Calculated properties

An O atom (bonded to 1 In and 2 Ga; 2.87 Å from the defect) at an O vacancy holding two H (charge 0; as two H on metals; the missing O was bonded to 2 In and 1 Ga; nearest metals Ga at 1.8 Å, In at 2.3 Å, In at 2.4 Å, Ga at 3.2 Å and Ga at 3.4 Å) in amorphous InGaZnO4 of low density (5.24 g/cm³) was studied in r²SCAN (remark: not checked against measurements; a learned potential made the glass; with the core hole its sign may differ), where its initial-state O 1s binding-energy shift (relative to its element's mean in the defect-free film) equals 0.48 eV and its initial-state O 1s binding-energy shift (relative to the same atom without the defect) equals 0.08 eV.